First-principles data

Within optB88-vdW//r2SCAN+rVV10, the reaction Hf(NEtMe)4 → C12H31HfN4* + H* (by C-H scission; Hf(NEtMe)4 = tetrakis(ethylmethylamido)hafnium) at a full inhibitor layer of 3-hexyne (bound by hexyne → C6H9* + ½ H2; 2.7 per nm²) on bare (111) face of copper (cell footprint 1.48 nm²) (remark: not checked against measurements; a product has no bond to the surface, and might desorb; the inhibitors move aside, over an unknown barrier) is found to have a ΔEr for forming the adsorbed products from the non-interacting reactants of 0.41 eV.

Within optB88-vdW//rev-vdW-DF2, the dissociation step *CH3C(C)(CH2)NH2 → *CH3C(C)NH2 + *CH2 on the (0001) facet of Co (remark: not checked against measurements) is found to have an energy of reaction with all species adsorbed separately of -0.14 eV.

the reaction SiCl3F* → SiCl3* + F* on Mo/Si-terminated tetragonal MoSi2(110) was studied in optB88-vdW//rev-vdW-DF2 (remark: not checked against measurements), where its energy of reaction with all species adsorbed separately equals 0.39 eV.

Within r2SCAN+rVV10//rev-vdW-DF2, CCHCHCCHC(ads) → CHCCHCHC(ads) + C(ads) on Ru(10-11) (remark: not checked against measurements) is found to have an energy of reaction with all species adsorbed separately of -0.14 eV.

the dissociation of adsorbed NH3 into adsorbed NH2 and H on the Co/Si-terminated CoSi2(110) surface was studied in RPBE//rev-vdW-DF2 (remark: not checked against measurements), where its energy of reaction with all species adsorbed separately equals -0.08 eV.

Within r2SCAN+rVV10//rev-vdW-DF2, the reaction TiBr2* + H* → TiBr* + HBr* on Al-terminated Al3Ti(110) (remark: this method puts whole depositions too far uphill; the program warned about an electronic state) is found to have an energy of reaction with all species adsorbed separately of 2.05 eV.

Within RPBE//rev-vdW-DF2, the surface reaction SiCl2OC(CH3)(CHC(CH3)(O))(ads) → acac(ads) + SiCl2(ads) on CsCl-type RuSi(110) with Ru/Si termination (acac: acetylacetonate) (remark: not checked against measurements) is found to have an energy of reaction with all species adsorbed separately of 0.41 eV.

The reaction Mo(PhEt)2 → Mo(PhEt)* + PhEt* (Mo(PhEt)2 = bis(ethylbenzene)molybdenum) on bare TiN(100) slab (cell footprint 1.16 nm²) was studied in optB88-vdW//r2SCAN+rVV10 (remark: not checked against measurements; a structure isn't fully relaxed), where its ΔEr for forming the adsorbed products from the non-interacting reactants equals -2.34 eV.

Within rev-vdW-DF2, the elementary step acac* → CH3C(O)CHC(CH2)O* + H* on CoSi(100) terminated by both Co and Si (acac: acetylacetonate) (remark: not checked against measurements) is found to have an energy of reaction with all species adsorbed separately of 0.12 eV.

the dissociation of adsorbed SiCl into adsorbed Cl and Si on the Si-terminated PtSi(011) surface (lattice parameters b < a < c) was studied in r2SCAN+rVV10//rev-vdW-DF2 (remark: not checked against measurements), where its energy of reaction with all species adsorbed separately equals -0.47 eV.

The ligand transfer F* + AlCl(CH3)2 → Cl* + AlF(CH3)2, which hands Cl to a top Si atom (originally bonded to 3 O and 1 F) on alpha-cristobalite SiO2 (101) surface bearing 4.9 F per square nanometre (simulation cell with a 1.63 nm² cross-section parallel to the surface) was studied in HSE06-D3(BJ)//r2SCAN+rVV10 (remark: not checked against measurements; the by-product is still bonded), where its ΔE from separated reactants to adsorbed products, prior to desorption equals 0.01 eV and its energy to desorb the gaseous product equals 0.26 eV.

Within r2SCAN+rVV10//rev-vdW-DF2, the reaction SiF4* → SiF3* + F* on Si-terminated C49-TiSi2(021) (axes a < c < b) (remark: not checked against measurements) is found to have an energy of reaction with all species adsorbed separately of -0.52 eV.

The reaction [CHO2]* + MoO2Cl2 → Cl* + [CHO2]MoO2Cl at a full inhibitor layer of HCOOH (bound by HCOOH + NH2* → CHO2* + NH3; 4.3 per nm²) on a-Si3N4 slab terminated by NH2 (4.3 nm⁻²) and NH (4.3 nm⁻²) (cell footprint 1.16 nm²) was studied in optB88-vdW//r2SCAN+rVV10 (remark: not checked against measurements; its edge-sharing tetrahedra may be unusually reactive; one patch of a glass that a learned potential made; the slab has a lower form), where its reaction energy from the separated reactants to the separated products equals 0.45 eV.

Within RPBE//r2SCAN+rVV10, the reaction SnH4(g) → SnH3* + H* (dissociative adsorption) at neighbouring atoms of two dimers in one row (bare Si and bare Si) on unpassivated, adsorbate-free Si(001) surface, 2×1 (cell cross-section 2.36 nm² parallel to the surface) (remark: not checked against measurements; a state with two lone dangling bonds may have a lower, spin-polarized form) is found to have a reaction energy from separated reactants to product of -1.63 eV.

the surface reaction SiHCl2_ads → SiCl2_ads + H_ads on single-crystal Ir(111) was studied in optB88-vdW//rev-vdW-DF2 (remark: not checked against measurements), where its energy of reaction with all species adsorbed separately equals -0.80 eV.

The reaction [C4H9S]* + HfCl4 → Cl* + [C4H9S]HfCl3 at a full inhibitor layer of butanethiol (bound by BuSH + OH* → C4H9S* + H2O; 5.2 per nm²) on amorphous InGaZnO4 with 6.9 OH per nm² (1.16 nm² cell) was studied in rev-vdW-DF2//r2SCAN+rVV10 (remark: not checked against measurements; in the adsorbed product the ligand only bridges to the surface; one patch of a glass that a learned potential made; the slab has a lower form), where its ΔEr for forming the adsorbed products from the non-interacting reactants equals -0.75 eV.